Simulation summary

We ran r2SCAN+rVV10 on the reaction S-S + H2O → S-OH + H-S of one molecule with one S-S bond in GeS2 glass (at one 2.05 Å bond picked for a low product, with the attacked S bonded to 2 S, and the leaving S to 1 S and 1 Ge at an angle of 98° to the bond, before the molecule comes) (remark: a learned potential made the glass) and found that its atoms-in-molecules (AIM) charge on the S undergoing attack is 0.02 e and its leaving S Bader charge is -0.34 e.